When the (101) surface of L10 IrNb (slab thickness = 9.1 Å) is calculated with HISS, the theoretical VBM–CBM gap is 0.0 eV. Experimentally, bulk IrNb (phase not stated) has a band gap of 0 eV (a metal, no gap).

When the (110) surface of PdMoTi2 [Fm-3m, No. 225] (slab thickness = 11.0 Å) is calculated with r²SCAN+SOC, the theoretical VBM–CBM gap is 0.0 eV.

When the (0001) surface of Mo4Ta3 [R-3m, No. 166] (slab thickness = 19.5 Å) is calculated with HISS, the theoretical VBM–CBM gap is 0.0 eV.

We ran DFT-HSE06 on the (010) surface of ZnBeSe2 [Pmc2_1, No. 26] (slab thickness = 6.6 Å) and found that its theoretical VBM–CBM gap is 3.5 eV.